r²SCAN predicts that Mg3InGaO6 in R3m has a constant-volume specific heat capacity at 298 K of 0.578 kJ/(kg K).
r2SCAN+rVV10 gives SrThBr6 in Pmma a constant-volume specific heat capacity at 298 K of 0.243 kJ/(kg K).